First-principles data

formula  symmetry  system  theory  isotropic ¹⁷O hyperfine coupling a [MHz]  axial ¹⁷O hyperfine coupling b (A∥ = a + 2b) [MHz]  quadrupole coupling eQVzz/h of ¹⁷O [MHz]  net spin on the atom (in its Voronoi cell) [electrons]
monoclinic hafnium oxide  P2₁/c  defect pair of interstitial copper and substitutional lanthanum on the hafnium site, charge +1, spin 1/2, about C1 symmetry, nucleus: O with 1 Cu at 1.91 Å and 3 Hf at 2.13 to 2.20 Å, 1.91 Å from the atom with the most spin  DD-PBE0 on HSE06 geometries  -32.9  -17.8  -3.24  0.098